Computed values

At the r2SCAN+rVV10 level, rhombohedral Rb2Na2Sn2Sb2BrCl (space group R3m) shows a lattice thermal conductivity in its best direction at 300 K by the Boltzmann equation in r2SCAN of 0.97 W/(m K).

At the r2SCAN level, the (101) face of tetragonal Ag2BeSiS4 (space group I-4) shows a surface energy of 0.47 J/m2.

According to r2SCAN, hexagonal lithium platinum aluminum oxide Li2PtAl3O6 (space group P6_3/mmc) has a shear modulus of 116 GPa and a Young's modulus of 285 GPa.

According to r2SCAN+rVV10, In4O5(NO3)2 (space group C2/c) has a net magnetic moment of 0.00 μB/atom.

At the r2SCAN+rVV10 level, ScOI (space group C2/m) shows a volume of 22.3 Å³/atom.

At the HSE06 level, monoclinic Ag2CdSiTe3S (space group Cm) shows a calculated least direct gap of 1.27 eV.

According to rev-vdW-DF2, monoclinic hafnium titanium sulfide Hf2TiS6 (space group C2/m) has a density of 5.24 g/cm³ and an energy above competing phases of 14 meV/atom.

According to r2SCAN+rVV10, triclinic Cs6Ta5ReOCl4F30 (space group P1) has a volume of 19.2 Å³/atom.

According to perturbation theory (r2SCAN), tetragonal Li2Ti2CoIrSi2 (space group I-42d) (temperature: 900, bands: hse06, carriers: holes, doping: 19) has an electronic permittivity, as AMSET was given it of 18.3.

According to r2SCAN, tetragonal Hf4O5N2 (space group I4cm) has a calculated band gap of 3.29 eV.

At the HSE06 level, rhombohedral MgTeS3 (space group R3c) shows a calculated band gap of 1.24 eV.

According to r2SCAN, BiInO3 (space group Pna21) has a formation energy of -1.54 eV/atom.